Calculated properties

Task: estimate the PET-OMat-S (machine-learned potential) result for tetragonal Hf-Nb-Ag compound HfNbAg (space group P4/nmm) (remark: without LO-TO splitting).
Answer: ω_max(Γ) 216 1/cm

Q: What does RS-DDH give for rhombohedral gold iridium sulfide (AuIrS2) (space group R-3m)?
A: The calculated Eg is 1.68 eV.

Q: What does SevenNet-0 (machine-learned potential) give for tetragonal Ta-Cu compound TaCu2 (space group I4/mmm) (remark: doubtful: it relaxed to a cell whose proportions differ from the given one's by over 8%)?
A: The V/N is 14.1 Å³ per atom.

Q: What does HSE06 give for Ge2N2O (space group Cmc21) (remark: doubtful: two programs disagree under PBEsol)?
A: The formation energy from the elements is -0.59 eV atom⁻¹.